Computed values

HSE06 gives Sc on Al's site in alpha-Al2O3 in R-3c (charge +1, spin 1/2, about C1 symmetry, nucleus: Al with 6 O at 1.82 to 2.01 Å, 2.01 Å from the atom with the most spin) (remark: the isotropic part lacks core polarization) an isotropic hyperfine parameter a for ²⁷Al of -8.91 MHz and a ²⁷Al anisotropic hyperfine constant b (A∥ = a + 2b) of 0.71 MHz.

ωB97M-V/C-PCM//B3LYP-D4 gives the aqueous cleavage of the Si-Br bond of Si(SiH3)3-Br (a cluster model of silicon after a halogen's etch) by water (helped by HF) (3 further explicit waters, etchant at 1 mol/L, associative path) (remark: this method missed its lab check; the change with temperature is unreliable; another of the molecules may react from a side branch more easily; rough, as its top isn't a saddle) a log₁₀(k$_{TST}$/s⁻¹) per bond (80 °C, [etchant] = 1 M) of 5.7.